Simulation summary

Within RPBE, Al1 Mg1 Si1 in Pnma, No. 62 (remark: not checked against measurements) is found to have a Fermi surface area summed over both spins of 21.6 Å⁻², a mean Fermi velocity of 9.19 ×10⁵ m/s and a density of states at the Fermi level of 0.293 states/(eV atom).
A Ga atom (neighbours O at 1.90, 1.90, 1.94, 1.95 and 1.95 Å; nearest metal Ga at 2.89 Å; 4.53 Å from the defect) at an O vacancy (charge +1; the missing O was bonded to 1 In, 2 Ga and 1 Zn; nearest metals Ga at 1.7 Å, Zn at 2.0 Å, Ga at 2.3 Å, In at 2.4 Å and Ga at 3.5 Å) in amorphous In-Ga-Zn oxide (In:Ga:Zn = 1:4:1) was studied in HSE06 on r2SCAN geometries (remark: a learned potential made the glass; this form is never the stable one in HSE06), where its net s spin on the atom (in its PAW sphere) equals 0.003 electrons, its net p spin on the atom (in its PAW sphere) equals 0.003 electrons and its net d spin on the atom (in its PAW sphere) equals 0.001 electrons.
Within HSEsol, Al replacing Si in α-quartz SiO₂ (lowest-energy configuration for each charge state) (remark: the supercell may bias an open shell's anisotropy; not checked against measurements) is found to have a lowest principal value of the elastic dipole (positive if it expands the crystal) (charge +1, Fermi level at the valence band top) of -1.1 eV, a middle principal value of the elastic dipole (positive if it expands the crystal) (charge +1, Fermi level at the valence band top) of 0.9 eV and a highest principal value of the elastic dipole (positive if it expands the crystal) (charge +1, Fermi level at the valence band top) of 5.7 eV.
Hf3As2 in Pnma (r2SCAN structure, axes b < c < a) was studied in PBEsol + Boltzmann transport with a constant relaxation time (remark: the same calculation in r2SCAN missed its lab check on Hall coefficients for a constant mean free path), where its ordinary weak-field Hall coefficient at 295 K (negative if electron-like) (field along a) equals -7.51 ×10⁻¹⁰ m³/C, its ordinary weak-field Hall coefficient at 295 K (negative if electron-like) (field along b) equals -27.4 ×10⁻¹⁰ m³/C, its ordinary weak-field Hall coefficient at 295 K (negative if electron-like) (field along c) equals 2.25 ×10⁻¹⁰ m³/C and its ordinary weak-field Hall coefficient at 295 K (negative if electron-like) (averaged over directions) equals -10.9 ×10⁻¹⁰ m³/C.
The reaction HfCp(NMe2)3 → C11H22HfN3* + H* (by C-H scission; HfCp(NMe2)3 = (cyclopentadienyl)tris(dimethylamido)hafnium) at a full inhibitor layer of benzenethiol (bound by PhSH → C6H5* + S* + ½ H2; 1.9 per nm²) on bare Ru(0001) surface (simulation cell cross-section 1.57 nm²) was studied in rev-vdW-DF2//r2SCAN+rVV10 (remark: not checked against measurements; a product has no bond to the surface, and might desorb; the inhibitors move aside, over an unknown barrier), where its reaction energy (from the separated reactants to the adsorbed products) equals 0.47 eV.
The band of the O-H stretch of hydrogen-bonded OH bonded to two Al (one mode per cell) at the reacting site before the step O-H* + MoF6 → O-MoF5* + HF on hydroxylated α-Al₂O₃(0001) surface with 15.3 bridging OH groups per nm² (supercell cross-section 1.4 nm²) was studied in rev-vdW-DF2 (remark: not checked against measurements), where its infrared intensity (per cell, field normal to the surface) equals 0.2 km/mol.
Within rev-vdW-DF2, gaseous Al(C7H18N2)H3 (C7H18N2 has SMILES CN(C)CCCN(C)C) (from the crystal with space group Pbca, 8 formula units per primitive cell) is found to have a dipole moment of 5.02 D.
cyclo[CCCHCHCH] adsorbed on Al/Sc-terminated Al3Sc(111) was studied in r2SCAN+rVV10//rev-vdW-DF2 (remark: the same calculation in rev-vdW-DF2 missed its lab check), where its formation energy (against CH4(g) and H2(g)) equals 6.00 eV.
A Ga atom (bonded to 4 O at 1.83 to 1.86 Å) in amorphous InGaZnO₄ with a low mass density of 5.53 g cm⁻³ (pristine structure from quench run 5) was studied in HSE06 on r2SCAN geometries (remark: such values missed their lab check; a learned potential made the glass), where its quadrupole coupling C_Q of ⁷¹Ga equals -5.5 MHz.
Within r2SCAN ΔSCF on r2SCAN+rVV10 geometries, a C atom (bonded to 3 H and Al, and to Hf of the surface) of intact adsorbed AlMe3 on amorphous HfO₂ bearing 6.7 OH groups per square nanometer (coverage 0.84 × 10¹⁴ cm⁻²) (remark: not checked against measurements; one small patch, and a learned potential made the glass; a bond of the surface opens) is found to have a core-level C 1s binding-energy shift (relative to C bonded to 3 H and Al in gaseous AlMe3) of -1.10 eV, an initial-state part of the C 1s shift (relative to C bonded to 3 H and Al in gaseous AlMe3) of 0.15 eV and a final-state (screening) part of the C 1s shift (relative to C bonded to 3 H and Al in gaseous AlMe3) of -1.25 eV.
Within binary-encounter-Bethe (BEB) theory on Hartree-Fock orbitals with an ωB97M-V threshold, gaseous InMe3 (name: trimethylindium (TMIn)) (remark: not checked against measurements) is found to have a total electron-impact ionization cross section at 70 eV of 13.6 Å², a total electron-impact ionization cross section at 100 eV of 13.2 Å², a total electron-impact ionization cross section at 200 eV of 10.5 Å², a total electron-impact ionization cross section at 500 eV of 6.27 Å² and a total electron-impact ionization cross section at 1000 eV of 3.84 Å².
Within HSE06, Br on S's site in free-standing monolayer 1T-HfS2 (remark: a shallow level, mostly set by the cell's size; depends on the cell's size; such values missed their lab check) is found to have a transition level above valence band (+1/0) of 1.90 eV, a transition level below conduction band (+1/0) of 0.28 eV and a transition level relative to the vacuum level (+1/0) of -5.15 eV.
the reaction SiH4* → SiH3* + H* on Mo(321) was studied in rev-vdW-DF2 (remark: this method missed its lab check; the path may rise further; it probably has a faster way to split; only an estimate, as no saddle converged; a reactant or product has no intact minimum), where its energy of the transition state relative to the gas-phase reactant equals -2.16 eV.
the gas-phase dissociative electron attachment e⁻ + InMe2(SiCl3) → InMe2 + SiCl3⁻ was studied in PBE0-D3(BJ)//ωB97X-D3(BJ) (remark: not checked against measurements), where its thermochemical threshold energy at 0 K equals -0.06 eV.
Within CCSD(T)//ωB97X-D3(BJ), the loss of Br⁻ from RuBr(CO)₂ on gas-phase electron attachment to leave neutral Ru(CO)₂ (remark: not checked against measurements) is found to have a thermochemical threshold energy at 0 K of 0.04 eV.
polar orthorhombic (Pca21) HfO2 with N on 1.56% of the anion sites and F on 1.56% of the anion sites (no applied stress or strain, modeled with a Hf₃₂O₆₂NF cell) was studied in LDA (remark: not checked against measurements), where its Hill bulk modulus equals 240 GPa and its Hill shear modulus equals 119 GPa.